[PBE] ZrYF₇ in P2₁/m: magnetic moment = 0.00 Bohr magnetons per atom
[r2SCAN] BeLi₂Ge in P6₃/mmc: magnetic moment = 0.00 Bohr magnetons per atom
[r2SCAN] Ni₂Co₂Hf₃Si₄ in Imm2: magnetic moment = 0.00 Bohr magnetons per atom
[r2SCAN] FeO(OH) (iron oxyhydroxide) in Imm2: magnetic moment = 0.00 Bohr magnetons per atom
[PBE] MoNaO₂ in R-3m: magnetic moment = 0.00 Bohr magnetons per atom
[r2SCAN] U2Mn3FeGe4 in C2/m: magnetic moment = 0.82 Bohr magnetons per atom
[r2SCAN] ZnPt₃Sc₂ in Cmmm: magnetic moment = 0.00 Bohr magnetons per atom
[r2SCAN] PbHgF3 in I4/mmm: magnetic moment = 0.00 Bohr magnetons per atom
[HSEsol] ZrSnTe in P4/nmm: magnetic moment = 0.00 Bohr magnetons per atom
[r2SCAN] TcClF₃ in P-4n2: magnetic moment = 0.00 Bohr magnetons per atom
[PBE] LuCuS2 in P21/c: magnetic moment = 0.00 Bohr magnetons per atom
[r2SCAN+rVV10] BaK₂I₄ in Cc: magnetic moment = 0.00 Bohr magnetons per atom
[r2SCAN+rVV10] Nb₃Ru₃Te₈ in R3 (remark: the magnetic order is undecided): magnetic moment = 0.00 Bohr magnetons per atom
[PBE] Al₂CaSiO₆ in C2: magnetic moment = 0.00 Bohr magnetons per atom
[r2SCAN] Li2Ba2LaN3 in P3m1: magnetic moment = 0.00 Bohr magnetons per atom
[r2SCAN+U] CoTiF6 in R-3: magnetic moment = 0.00 Bohr magnetons per atom
[r2SCAN] Al₂ZnSrGe in I4mm: magnetic moment = 0.00 Bohr magnetons per atom
[r2SCAN] CoSr₂O₄ in Ama2: magnetic moment = 0.00 Bohr magnetons per atom
[r2SCAN+rVV10] V₃MgO₆ in R3: magnetic moment = 0.50 Bohr magnetons per atom
[r2SCAN] YMn4In in F-43m: magnetic moment = 0.00 Bohr magnetons per atom
[r2SCAN+U] CrK₂O₃ in Cmcm: magnetic moment = 0.00 Bohr magnetons per atom
[r2SCAN] MnCo in Pm-3m: magnetic moment = 2.70 Bohr magnetons per atom
[r2SCAN+rVV10] Nb₂Rb₃AsSe₁₁ in Cc: magnetic moment = 0.00 Bohr magnetons per atom
[PBEsol] U₃Na₂F₁₂ in P3 (remark: the magnetic order is undecided): magnetic moment = 0.47 Bohr magnetons per atom
[B3LYP] NiCO₃ (nickel carbonate) in R-3c: magnetic moment = 0.00 Bohr magnetons per atom
[r2SCAN] Cs₂NiF₆ (cesium hexafluoronickelate(IV)) in Fm-3m: magnetic moment = 0.00 Bohr magnetons per atom
[r2SCAN] BaPd3Sn2 in P6mm: magnetic moment = 0.00 Bohr magnetons per atom
[r2SCAN+rVV10] HgTl₂I₄ in Fd-3m: magnetic moment = 0.00 Bohr magnetons per atom
[r2SCAN+U] MoReN2F4 in Imm2: magnetic moment = 0.00 Bohr magnetons per atom
[PBE] semi-Heusler copper manganese antimonide: magnetic moment = 0.00 Bohr magnetons per atom
[r2SCAN] CaEuSi4 in I-4m2: magnetic moment = 0.00 Bohr magnetons per atom
[r2SCAN+D4] NH3Cl2 in R3m: magnetic moment = 0.00 Bohr magnetons per atom